Calculated properties

Calculations on an O atom (bonded to 1 In and 2 Ga; 2.81 Å from the defect) at interstitial H (charge +1; as a hydroxyl; nearest metals Ga at 2.4 Å, In at 2.7 Å, Ga at 2.8 Å, Zn at 2.9 Å and Ga at 2.9 Å) in amorphous InGaZnO4 of low density (5.53 g/cm³) with DFT (r2SCAN) (remark: such values missed their lab check; a learned potential made the glass) yield a C_Q(¹⁷O) of 3.86 MHz and an asymmetry parameter of the nuclear quadrupole interaction of 0.65.

With r2SCAN with semicore states, we obtain for an O atom (bonded to 1 In, 1 Ga and 1 Zn at 1.84 to 2.22 Å) in amorphous In-Ga-Zn-O (In:Ga:Zn = 1:3:2) (pristine, quenched model 3) (remark: such values missed their lab check; a learned potential made the glass) a C_Q(¹⁷O) of 4.96 MHz.

With LAK on r2SCAN geometries, we obtain for an O atom (bonded to 2 In and 1 Ga; 2.54 Å from the defect) at interstitial H (charge +1; as a hydroxyl; nearest metals In at 2.6 Å, In at 2.7 Å, Ga at 2.8 Å, In at 2.8 Å and Ga at 2.9 Å) in amorphous indium gallium oxide with an atomic In:Ga ratio of 1:1 (remark: such values missed their lab check; a learned potential made the glass) a C_Q(¹⁷O) of 3.59 MHz.

Calculations on an O atom (bonded to 3 In and 1 Ga; to 1 In, 1 Ga and 1 Zn without the defect; 2.49 Å from the defect) at interstitial H (charge -1; as H on metal; nearest metals Ga at 1.8 Å, Zn at 1.9 Å, In at 2.0 Å, Ga at 3.3 Å and Zn at 3.7 Å) in amorphous In-Ga-Zn-O (In:Ga:Zn = 2:2:1) with DFT (r2SCAN) (remark: such values missed their lab check; a learned potential made the glass; usually not the lowest form at this charge) yield a C_Q(¹⁷O) of -3.11 MHz and an asymmetry parameter of the nuclear quadrupole interaction of 0.51.

With r2SCAN with semicore states, we obtain for an O atom (bonded to 1 In and 3 Zn at 1.93 to 2.21 Å) in amorphous indium zinc oxide with an atomic In:Zn ratio of 1:3 (pristine, quenched model 3) (remark: such values missed their lab check; a learned potential made the glass) a C_Q(¹⁷O) of 2.34 MHz.

Calculations on an O atom (bonded to 2 In, 1 Ga and 1 Zn; 3.49 Å from the defect) at an O vacancy (charge +2; the missing O was bonded to 3 In and 1 Zn; nearest metals In at 2.3 Å, In at 2.4 Å, In at 2.4 Å, Zn at 2.7 Å and Ga at 3.6 Å) in amorphous In-Ga-Zn-O (In:Ga:Zn = 4:1:1) with LAK on r2SCAN geometries (remark: such values missed their lab check; a learned potential made the glass; includes a lasting rearrangement of the glass) yield a C_Q(¹⁷O) of 1.17 MHz.

Calculations on an O atom (bonded to 2 In and 2 Zn; 3.89 Å from the defect) at an O vacancy holding two H (charge 0; as two H on metals; the missing O was bonded to 4 In; nearest metals In at 2.1 Å, In at 2.2 Å, In at 2.2 Å, In at 2.3 Å and Zn at 3.5 Å) in amorphous indium zinc oxide with an atomic In:Zn ratio of 1:1 with LAK on r2SCAN geometries (remark: such values missed their lab check; a learned potential made the glass) yield a C_Q(¹⁷O) of 1.80 MHz.

Calculations on an O atom (bonded to 2 In and 1 Ga; 3.46 Å from the defect) at interstitial H (charge -1; as a hydroxyl; nearest metals In at 2.6 Å, Ga at 2.6 Å, In at 2.8 Å, In at 2.8 Å and In at 3.1 Å) in amorphous In-Ga oxide (In:Ga = 3:1) with LAK on r2SCAN geometries (remark: such values missed their lab check; a learned potential made the glass; it may ionize in a larger cell; metals trap two of the electrons, and in HSE06 such forms are almost never as stable as charge +1; includes a lasting rearrangement of the glass) yield a C_Q(¹⁷O) of 2.51 MHz.